Computed values

reaction MoH2Cp2* → MoH2(cyclo[CCHCHCHCH])(Cp)* + H* on Mo(110) precovered with 10.3 CO per nm², periodic surface cell of 1.75 square nanometres by rev-vdW-DF2 (remark: this method missed its lab check on clean surfaces' barriers; an adsorbate's ring lies on the surface, and has nearly left its metal; an adsorbed state may be short-lived; the barrier may be far too high, as the path may not begin at the reactant's lowest pose) → activation barrier relative to the adsorbed reactant 1.19 eV
GaF3(01-12) at its fivefold site, ligand transfer F* + TiCl4 → Cl* + TiFCl3, which hands Cl to a top Ga atom (originally bonded to 5 F), 2.01 nm² cell by ωB97M-V//r²SCAN+rVV10 (remark: not checked against measurements) → E(most strongly bound state found) − E(separated reactants) -2.11 eV
gas-phase ion-pair formation e⁻ + SbCl2(OiPr) → SbCl2⁻ + OiPr⁺ (rearranged) + e⁻ by ωB97M-V//ωB97X-D3(BJ) (remark: not checked against measurements; a ground state's spin is unsure) → thermochemical onset at 0 K 6.84 eV
monoclinic HfO2 (space group P21/c), W on Hf's site next to a vacancy of O, on the O site with 3 Hf neighbours at a mean 2.08 Å, net spin 3 μB at charge -1 and 2 μB at charge -2 by DD-r²SCAN (remark: the spin is unsure) → (-/2-) level relative to the valence band maximum 5.43 eV, (-/2-) level's depth below the conduction band minimum 1.15 eV
*SiH3CH3 decomposition to *CH3 + *SiH3 over the Si-terminated (111) facet of NiSi2 already covered by 9.5 Cl adatoms per nm², periodic surface cell of 1.15 square nanometres by harmonic transition-state theory on optB88-vdW//rev-vdW-DF2 (remark: the same calculation in rev-vdW-DF2 missed its lab check on clean surfaces' barriers; the surface itself rearranges; the layer rearranges into a higher form than its reference, and a lower one may exist; the barrier may be too high, as the path starts above the reactants' lowest state) → base-10 logarithm of the per-site reverse rate constant in s⁻¹ at 300 °C and unit coverages -3.6
bare (10-10) surface of AlN, ordered monolayer of the sulfonic acid C8H18O3S (R-SO3H → RSO3* + H*, R = octyl, H* on a surface anion), grafting density 3.24 molecules/nm², 1 per simulation cell by rev-vdW-DF2 (remark: not checked against measurements) → ΔE_rxn per molecule (vs uncoated surface + gas, negative if favourable) -5.54 eV, area-normalized reaction energy with respect to the uncoated substrate and the vapor (negative values favorable) -18.0 eV/nm²
a-Al2O3 functionalized with OH at 7.2 groups/nm², surface O atom (bonded to H and Al, and to Zr of the adsorbate; 0.5 Å below the adsorbate-free surface's top heavy atom) beside reacted ZrCp(NMe2)3 (turned into C11H24N3Zr (with H from the slab, on O)), 0.45 nm⁻² coverage by r²SCAN ΔSCF on r²SCAN+rVV10 geometries (remark: its lab check passed, but had no case like this; one small patch, and a learned potential made the glass; the surface is metastable, as it has a lower form; other products may be lower) → O 1s binding energy (referenced to the vacuum level of the adsorbate-free surface, calibrated to one measured line) 537.12 eV, ΔBE(O 1s) vs. the substrate peak 1.09 eV, O 1s CLS in the initial-state approximation, relative to the substrate peak 0.86 eV, O 1s final-state shift vs. the substrate line 0.23 eV
amorphous mixed oxide of indium, gallium and zinc in the atomic proportions 1:3:2, Ga atom (bonded to 4 O; 3.27 Å from the defect) at an O vacancy (charge +2; the missing O was bonded to 1 In, 2 Ga and 1 Zn; nearest metals In at 2.0 Å, Ga at 2.3 Å, Zn at 2.4 Å, Ga at 2.4 Å and In at 2.7 Å) by r2SCAN (remark: such values missed their lab check; a learned potential made the glass; includes a lasting rearrangement of the glass) → ⁷¹Ga quadrupole coupling C_Q (eQV_zz/h) -9.9 MHz, asymmetry ηQ of the quadrupole coupling tensor 0.58
dipolar dissociation (DD) channel e⁻ + LaCl2(NiPr2) → Cl⁻ + [LaCl(NiPr2)]⁺ + e⁻ (gas phase) by ωB97M-V//ωB97X-D3(BJ) (remark: not checked against measurements) → thermochemical onset at 0 K 6.68 eV
beta-Ga2O3 (space group C2/m, no. 12), zinc substituting for gallium complexed with a lithium interstitial defect, charge +2, spin 1, on the Ga site with 4 O at a mean 1.84 Å, about Cs symmetry, nucleus: Li with 4 O at 1.87 to 1.97 Å, 1 Zn at 2.50 Å and 1 Ga at 2.51 Å, part of the defect, 1.89 Å from the atom with the most spin by HSE06 → a_iso(⁷Li) -0.63 MHz, lithium-7 axial hyperfine parameter (A∥ − a_iso)/2 2.27 MHz, nuclear quadrupole coupling constant of lithium-7 0.20 MHz, asymmetry of the EFG tensor 0.74, atomic spin population (Voronoi partitioning) 0.006 electrons
amorphous HfO2 film on amorphous InGaZn4O7, added Hf atom (bonded to 6 O at 2.02 to 2.17 Å; 2.0 Å into the amorphous InGaZn4O7 from the interface) at Hf on Zn's site with added H (charge +3; 3.5 Å into the amorphous InGaZn4O7 from the interface) in a stack by HSE06 (remark: one small model of the interface; includes a wider rearrangement of the stack) → IAO atomic charge of hafnium in the electronic ground state 1.51 e
CO2 adsorbed on Al-terminated RuAl(100) precovered with 11.2 CO per nm², 1.07 nm² cell by r²SCAN+rVV10//rev-vdW-DF2 (remark: the same calculation in rev-vdW-DF2 missed its lab check on clean surfaces; an adsorbed state may be short-lived; it binds differently on the clean surface) → coverage-induced change in adsorption energy from the clean surface (positive if weaker) 1.64 eV
gas-phase abstraction Ni(EtCp)2 + F → Ni(cyclo[C(CHCH3)CHCHCHCH])(EtCp) + HF by PBE0-D3(BJ)//ωB97X-D3(BJ) (remark: the same calculation in ωB97M-V missed its lab check on activation energies) → ΔH‡(298 K) relative to separated reactants on the doublet surface -180.6 kJ/mol
amorphous InGaZnO4 of low density (4.75 g/cm³), O atom (bonded to 2 In and 2 Zn; 2.68 Å from the defect) at an O vacancy (charge +2; the missing O was bonded to 3 In and 1 Ga; nearest metals In at 2.0 Å, In at 2.2 Å, Ga at 2.4 Å, In at 2.8 Å and Zn at 3.6 Å) by r2SCAN (remark: such values missed their lab check; a learned potential made the glass; includes a lasting rearrangement of the glass; the sign means little, as η is near 1) → C_Q(¹⁷O) -3.68 MHz, asymmetry ηQ of the quadrupole coupling tensor 0.93
Ir(CH2CHCH)(CO)3* → Ir(CO)3* + CH2CHCH* on Ir(211) by harmonic transition-state theory on rev-vdW-DF2 (remark: this method missed its lab check on barriers) → log10(kf/s⁻¹) at 200 °C 10.4, log10(kf/s⁻¹) at 300 °C 10.8, log10(kf/s⁻¹) at 400 °C 11.1, base-10 logarithm of the per-site reverse rate constant in s⁻¹ at 300 °C and unit coverages -3.5
α-cristobalite SiO2(101) with 4.9 single silanols per nm², band of the Ta-O stretch of OH bonded to Hf and Ta (one mode per cell) at the reacting site after the step Ta-O-H* + HfCl4 → Ta-O-HfCl3* + HCl (earlier: TaCl5 binds at O-H and loses Cl as HCl, then H2O replaces the grafted group's Cl with OH, releasing HCl (four times)), 1.6 nm² cell by rev-vdW-DF2 (remark: such values missed their lab check in r2SCAN+rVV10; the product may have lower forms) → harmonic frequency 472 cm^-1
adsorbed Rh monomer at a type-B step (triangular microfacet) on Pd(111) by RPBE (remark: the adatom is metastable, as it's lower once it enters or rearranges the surface; the slab's magnetism may be an artefact) → E(step foot) − E(terrace) -0.825 eV
non-crystalline Ga-Zn oxide of metal composition Ga:Zn = 2:1, Zn atom (bonded to 4 O; 3.68 Å from the defect) at an O vacancy holding one H (charge +1; as H on metal; the missing O was bonded to 3 Ga; nearest metals Ga at 1.6 Å, Ga at 2.2 Å, Ga at 2.7 Å, Zn at 3.2 Å and Ga at 3.5 Å) by LAK on r²SCAN geometries (remark: such values missed their lab check; a learned potential made the glass; the sign means little, as η is near 1) → ⁶⁷Zn quadrupolar coupling constant C_Q -15.7 MHz
amorphous In-Ga-Zn oxide (In:Ga:Zn = 2:3:1), O atom (bonded to 2 In and 1 Ga; 3.24 Å from the defect) at an O vacancy (charge 0; the missing O was bonded to 1 In and 2 Ga; nearest metals Ga at 1.6 Å, In at 1.7 Å, Ga at 2.2 Å, Zn at 2.9 Å and In at 3.1 Å) by r2SCAN (remark: not checked against measurements; a learned potential made the glass; with the core hole its sign may differ) → initial-state chemical shift of the O 1s binding energy from its mean in the defect-free film -0.29 eV, initial-state ΔBE(O 1s) vs. the same atom without the defect -0.30 eV
gaseous P(OH)(OiPr)2, name: hydroxydiisopropoxyphosphine by G0W0@ωB97X-D3(BJ)//ωB97X-D3(BJ) → vertical ionization energy from occupied level 7 (counted from the HOMO, degenerate levels as one) 13.0 eV, vertical ionization energy from occupied level 8 (counted from the HOMO, degenerate levels as one) 13.3 eV, vertical ionization energy from occupied level 9 (counted from the HOMO, degenerate levels as one) 13.7 eV, vertical ionization energy from occupied level 10 (counted from the HOMO, degenerate levels as one) 13.9 eV, vertical ionization energy from occupied level 11 (counted from the HOMO, degenerate levels as one) 14.0 eV, vertical ionization energy from occupied level 12 (counted from the HOMO, degenerate levels as one) 14.4 eV
Cl-covered Co(0001) at a coverage of 9.5 Cl atoms/nm², starting from the clean surface, in-plane supercell area: 0.63 nm2 by RPBE//r²SCAN+rVV10 (remark: r2SCAN+rVV10 missed its lab check on level shifts) → vacuum level relative to the Fermi level 5.07 eV, change in work function from the unmodified surface 0.25 eV
non-crystalline In-Ga oxide of metal composition In:Ga = 2:1, In atom (bonded to 6 O at 2.12 to 2.32 Å), quenched structure 7, no defects by r2SCAN (remark: such values missed their lab check, which had only other elements; a learned potential made the glass; the sign means little, as η is near 1) → quadrupole coupling constant C_Q of ¹¹⁵In -188 MHz, asymmetry ηQ of the quadrupole coupling tensor 0.93
unsupported (111) nanosheet comprising 6 cationic layers of m-HfO2 (P21/c), bare, doped with 1 La for Hf and 1 interstitial H per 49 Å² cell, dopants in the middle layers by one-shot HSE06 on r²SCAN+rVV10 orbitals and geometries (remark: not checked against measurements) → solution energy relative to hexagonal La2O3, H2O and monoclinic HfO2 1.079 eV per La
F-covered Si0.5Ge0.5(100) surface (2×1, 1 F on each dimer atom), etch step F2(g) → F (on a further Si) + F (on the site's neighbour Ge and a further Ge), with the surface's Ge-Ge parted (the first reaction of F2 near the Si-Ge back bond of (*Ge)2(*GeF)SiF), at a site with one Si that starts bonded to F at 1.59, Ge at 2.38, Ge at 2.39 and Ge at 2.46 Å, 1.22 nm² cell by r²SCAN+rVV10 (remark: one random arrangement of the alloy) → TS bond distance of the F–F bond cleaved in the reaction 1.45 Å
amorphous Al2O3 film on amorphous InGaZn4O7, O vacancy (charge +2; 0.1 Å into the amorphous Al2O3 from the interface; nearest its centre are Al at 2.0 Å, Zn at 2.1 Å and O at 2.2 Å) in a stack by PBEsol on HSE06 geometries (remark: atoms' shifts narrowly missed their lab check; one small model of the interface; includes a wider rearrangement of the stack) → initial-state O 1s binding energy shift due to the defect, for a single atom 3.0 Å from the defect centre 0.47 eV, initial-state Zn 2p binding energy shift due to the defect, for a single atom 3.3 Å from the defect centre 0.44 eV, defect-induced ΔEB(O 1s) (initial state, averaged over 2 atoms 3.4 Å from the defect center) 0.64 eV, initial-state O 1s binding energy shift due to the defect, for a single atom 3.5 Å from the defect centre 0.70 eV
non-crystalline In-Zn oxide of metal composition In:Zn = 1:3, In atom (bonded to 6 O; to 5 O without the defect; 3.40 Å from the defect) at an O vacancy (charge +2; the missing O was bonded to 4 Zn; nearest metals Zn at 1.5 Å, Zn at 1.9 Å, Zn at 2.8 Å, Zn at 2.9 Å and Zn at 3.0 Å) by HSE06 on r²SCAN geometries (remark: such values missed their lab check, which had only other elements; a learned potential made the glass; includes a lasting rearrangement of the glass) → quadrupole coupling constant C_Q of ¹¹⁵In -231 MHz
Zn2SnO4 (P4122) with Ge on 3.12% of the Zn sites (7.7×10²⁰ cm⁻³), periodic array of neutral dopants, site beside 6 O, at the undoped r2SCAN lattice, site symmetry 2, no spin-orbit coupling by LAK on r²SCAN geometries (remark: not checked against measurements; another form is close in energy, and other methods may prefer it; the Fermi level is uncertain) → height of the Fermi level above the conduction band bottom 1.362 eV
second transition state in the aqueous oxidation of the Si-C bond of SiF3-CH2SiH3 (a cluster model of SiC or SiCO) by H2O2 with F⁻, 3 further explicit waters, etchant at 1 mol/L, its parts already together, multistep oxidation; at this point: Si-O forms and 2 H transfers by B3LYP-D4/C-PCM → Si–C(leaving group) distance 1.922 Å, imag. freq. (abs. value) 641 cm^-1, bond-forming Si–O distance 1.880 Å, ∠(incoming group···central atom–leaving group) 87 deg
ordered Mg0.25Zn0.75Se (space group P-43m, no. 215), arsenic substituting for magnesium, ordered alloy by r²SCAN with HSE06 band edges → 0–0 transition energy for hole capture starting from charge state 0 1.90 eV, Franck–Condon relaxation energy on hole trapping by the 0 charge state 0.95 eV, average vibrational quantum for hole capture by a center of charge 0 13 meV, lower limit of the Huang-Rhys parameter for hole capture at q = 0 71.2, classical energy barrier for hole capture by multiphonon emission at charge 0 0.24 eV, 300 K emission peak width (FWHM) for capture of a VBM hole by the 0 charge state 0.53 eV
theta-TaN (space group P-6m2), Pd migration by the vacancy mechanism, path: the lowest for long-range travel within one plane, on Ta's site, paired with a vacancy of Ta by PBEsol (remark: a rival form or path lies close; not checked against measurements) → minimum eigenvalue of ΔPij = Pij(saddle) − ⟨Pij(ground state)⟩, averaged over orientations, P being the elastic dipole tensor (positive for expansion) 1.3 eV, intermediate principal value of the saddle-point elastic dipole tensor relative to the orientation-averaged ground state (positive = expansive) 3.0 eV, ΔP_max, largest principal elastic dipole of the transition state after subtracting the orientation-averaged ground-state dipole (positive for dilatation of the crystal) 15.2 eV
O vacancy near the interface of amorphous HfO2 on monolayer MoS2, 2.1 Å into the amorphous HfO2 from interface 1, total charge 0, reaction: the O vacancy + H2 → 2 H on its cations by r²SCAN+rVV10 (remark: one path at one site in one model; the reactants have a lower arrangement; only H's modes are counted, with one too many at the saddle; not checked against measurements) → ZPE correction to the forward barrier (H) -0.137 eV, zero-point correction to the forward migration or reaction barrier for ²H -0.097 eV, zero-point contribution to the barrier of the back reaction with hydrogen -0.082 eV, ΔZPE of the reverse barrier with deuterium -0.058 eV, ZPE correction to the reaction energy (H) -0.054 eV, zero-point energy correction to the reaction energy, with deuterium -0.038 eV
rutile SnO2 (space group P42/mnm), Ir on Sn's site, charge +1, spin 1, about D2h symmetry, nucleus: Sn with 6 O at 2.06 to 2.08 Å, 5.87 Å from the atom with the most spin, mean of 4 alike by HSE06 → atomic spin population (Voronoi partitioning) 0.000 electrons